First-principles data

| crystal | symmetry | case | theory | remark | result |
|---|---|---|---|---|---|
| CsPbSb | #186 | - | MACE-MPA-0 (machine-learned potential) | - | shear modulus (Hill average) 8.90 GPa; Young's modulus (Hill average) 23.01 GPa; elastic constant C11 30.50 GPa; elastic constant C12 12.42 GPa; elastic constant C13 13.48 GPa; elastic constant C33 26.74 GPa |
| Lu<sub>3</sub>O | #193 | biaxial ε<sub>∥</sub> = +1.6%, (10-10) plane | optB86b-vdW | - | density of states within about 0.2 eV of the Fermi level 0.932 states/eV per atom |
| Sn3O4 | P21/c | - | r²SCAN+rVV10 | - | shortest distance from Sn to its first shell of neighbours 2.066 Å; longest distance from Sn to its first shell of neighbours 2.115 Å |
| AgAl<sub>3</sub>Ba | #107 | - | HSE06 | without LO-TO splitting | highest zone-center phonon frequency 291 cm-1 |
| Br<sub>4</sub>Cl<sub>2</sub>RuTl<sub>2</sub> | #12 | biaxial ε<sub>∥</sub> = -1.5%, (010) plane | r²SCAN | - | net magnetic moment 0.2 μB/atom |
| C<sub>2</sub>CrHf<sub>4</sub>Te | #187 | - | PET-OMat-S (machine-learned potential) | - | elastic constant C44 70.85 GPa; Poisson's ratio (Hill average) 0.264; longitudinal speed of sound in a polycrystal 4.410 km/s; transverse speed of sound in a polycrystal 2.499 km/s; elastic Debye temperature 323.0 K |
| CSi<sub>13</sub> | #44 | - | MEAM (force field) | - | bulk modulus 105 GPa |
| CoCuRhTi | #47 | - | MACE-MPA-0 (machine-learned potential) | - | volume 13 Å³/atom |
| HgMg6Te7 | I-4m2 | - | MACE-MPA-0 (machine-learned potential) | - | volume 35 Å³/atom |
| Ba<sub>2</sub>GeS<sub>8</sub>SnSr<sub>2</sub> | #6 | - | PET-OMAD-S+D3(BJ) (machine-learned potential) | - | formation energy -1.6 eV/atom |
| C20H18N4 | P-1 | - | r²SCAN+D3(BJ) | - | formation energy 0.0 eV/atom |
| CaMgF4 | Cmcm | - | r²SCAN | - | calculated smallest direct gap 6.783 eV |
| Mg<sub>8</sub>SeTe<sub>7</sub> | #42 | biaxial ε<sub>∥</sub> = -0.75%, (100) plane | r²SCAN | - | calculated band gap 2.9 eV |
| Be2Zn3S4Te | R3m | - | M08-SO | - | onset of strong absorption (10 per μm) 6.048 eV; reflectance at 589 nm 14.08 %; refractive index at 589 nm 2.201; extinction coefficient at 589 nm 0.000; refractive index at 193 nm 3.056; extinction coefficient at 193 nm 0.244 |
| Ag<sub>3</sub>BiInNi | #156 | - | LDA | - | density of states within about 0.2 eV of the Fermi level 0.421 states/eV per atom |
| BaZnCdGa2 | Imm2 | on the lattice of BaZnInGa2 | r²SCAN+SOC | - | density of states within about 0.2 eV of the Fermi level 0.392 states/eV per atom |